| Compound | Case | Theory | Remark | Result |
|---|---|---|---|---|
| clean (0001) surface of ruthenium | H2O adsorbed on a full inhibitor layer of 3-hexyne (bound by hexyne → C6H9* + ½ H2; 3.2 per nm²), 1.57 nm² slab cell, gas phase at 10 Pa | transition-state theory on rev-vdW-DF2//r2SCAN+rVV10 | r2SCAN+rVV10 missed its lab check on layers' densities and losses | log10 of the equilibrium fractional coverage by the intact molecule, ignoring reactions (250 °C) -10.6 |
| amorphous Si3N4 surface with 4.3 NH2 nm⁻² and 4.3 NH nm⁻² | (cyclopentadienyl)tris(dimethylamido)hafnium adsorbed on a full inhibitor layer of butyltrihydroxysilane (bound by Si(nBu)(OH)3 + NH2* → SiC4H11O3* + NH3; 3.4 per nm²), less one molecule per cell,, 1.16 nm² slab cell, gas phase at 10 Pa | transition-state theory on ωB97M-V//r2SCAN+rVV10 | not checked against measurements; one patch of a glass that a learned potential made; the reference layer relaxed to a lower form; the slab has a lower form; with estimated vibrations | log10 of the equilibrium fractional coverage by the intact molecule, ignoring reactions (250 °C) -4.3 |
| a-HfO2 (6.7 OH/nm²) | bis(ethylcyclopentadienyl)ruthenium adsorbed on a full inhibitor layer of acetic acid (bound by AcOH + OH* → C2H3O2* + H2O; 6.7 per nm²), less one molecule per cell,, 1.19 nm² slab cell, gas phase at 10 Pa | transition-state theory on ωB97M-V//r2SCAN+rVV10 | not checked against measurements; one patch of a glass that a learned potential made; with estimated vibrations | log10 of the equilibrium fractional coverage by the intact molecule, ignoring reactions (250 °C) -7.8 |
| a-SiO2 (4.1 OH/nm²) | tetrakis(ethylmethylamido)hafnium adsorbed on a full inhibitor layer of butylphosphonic acid (bound by BuPO3H2 + OH* → PC4H10O3* + H2O; 3.4 per nm²), 1.45 nm² slab cell, gas phase at 10 Pa | transition-state theory on HSE06-D3(BJ)//r2SCAN+rVV10 | not checked against measurements; one patch of a glass that a learned potential made; the slab has a lower form; with estimated vibrations | log10 of the equilibrium fractional coverage by the intact molecule, ignoring reactions (250 °C) -7.8 |
| clean (111) surface of copper | RuO4 adsorbed on a full inhibitor layer of pyridine (bound by pyridine → C5H4N* + ½ H2; 4.7 per nm²), 1.48 nm² slab cell, gas phase at 10 Pa | transition-state theory on rev-vdW-DF2//r2SCAN+rVV10 | not checked against measurements; the inhibitors move aside, over an unknown barrier; with estimated vibrations | log10 of the equilibrium fractional coverage by the intact molecule, ignoring reactions (250 °C) 0.0 |
| clean (110) surface of tungsten | MoF6 adsorbed on a full inhibitor layer of 3-hexyne (bound by hexyne → C6H9* + ½ H2; 3.4 per nm²), less one molecule per cell,, 1.48 nm² slab cell, gas phase at 10 Pa | transition-state theory on rev-vdW-DF2//r2SCAN+rVV10 | not checked against measurements; with estimated vibrations | log10 of the equilibrium fractional coverage by the intact molecule, ignoring reactions (400 °C) 0.0 |
| amorphous Al2O3 with 7.2 OH per nm² | W(CO)6 adsorbed on a full inhibitor layer of aniline (bound by aniline + OH* → C6H6N* + H2O; 4.5 per nm²), less one molecule per cell,, 1.11 nm² cell, gas at 10 Pa | transition-state theory on rev-vdW-DF2//r2SCAN+rVV10 | not checked against measurements; one patch of a glass that a learned potential made; the slab has a lower form; with estimated vibrations | log10 of the equilibrium fractional coverage by the intact molecule, ignoring reactions (250 °C) -9.5 |
| bare TiN(100) | bis(ethylcyclopentadienyl)ruthenium adsorbed on a full inhibitor layer of butylphosphonic acid (bound by BuPO3H2 → PC4H10O3* + ½ H2; 5.6 per nm²), less one molecule per cell,, 1.78 nm² cell, gas at 10 Pa | transition-state theory on optB88-vdW//r2SCAN+rVV10 | not checked against measurements; with estimated vibrations | log10 of the equilibrium fractional coverage by the intact molecule, ignoring reactions (250 °C) -7.5 |
| clean (110) surface of molybdenum | bis(ethylbenzene)molybdenum adsorbed on a full inhibitor layer of acetic acid (bound by AcOH → C2H3O* + O* + ½ H2; 3.9 per nm²), less one molecule per cell,, 1.54 nm² slab cell, gas phase at 10 Pa | transition-state theory on r2SCAN+rVV10 | not checked against measurements; the adsorbed precursor is ionized, so this holds only at about one per cell; with estimated vibrations | log10 of the equilibrium fractional coverage by the intact molecule, ignoring reactions (250 °C) -0.1 |